{"compound": "a-InGaZnO4", "system": "Ga atom (bonded to 4 O; 3.26 Å from the defect) at an O vacancy holding two H (charge +2; as one H on metal and a hydroxyl; the missing O was bonded to 3 In and 1 Zn; nearest metals In at 1.8 Å, Zn at 2.0 Å, In at 2.4 Å, In at 2.6 Å and Ga at 3.5 Å)", "method": "DFT (r2SCAN)", "remark": "such values missed their lab check; a learned potential made the glass; includes a lasting rearrangement of the glass", "quadrupole coupling C_Q of ⁷¹Ga [MHz]": 12.4, "field-gradient asymmetry η": 0.27}
{"compound": "amorphous In-Ga-Zn-O (In:Ga:Zn = 1:3:2)", "system": "Ga atom (bonded to 4 O; 3.05 Å from the defect) at an O vacancy holding two H (charge 0; as two H on metals; the missing O was bonded to 1 Ga and 3 Zn; nearest metals Ga at 1.8 Å, Zn at 2.0 Å, Zn at 2.2 Å, Zn at 2.2 Å and Ga at 3.0 Å)", "method": "HSE06 on r2SCAN geometries", "remark": "such values missed their lab check; a learned potential made the glass", "quadrupole coupling C_Q of ⁷¹Ga [MHz]": 16.7}